formula & space group & case & functional & result \\
\hline
SrO$_{4}$Cl$_{2}$ & No. 68 & 2D sheet, 2 layers & rev-vdW-DF2 & electron band mass 0.72 m₀ \\
NiPtPdTe$_{6}$ & No. 149 & - & BEEF-vdW & volume per atom 25.7 Å3/atom \\
Ir$_{3}$Hf$_{2}$Sc$_{2}$ & No. 12 & - & rMS-RPBEl & average DOS within approximately ±0.4 eV of the Fermi level 0.370 states/eV per atom \\
CrNaK$_{2}$H$_{6}$ & No. 225 & (110) facet, 5.7 Å film & HSE06 & computed band-gap energy 4.02 eV \\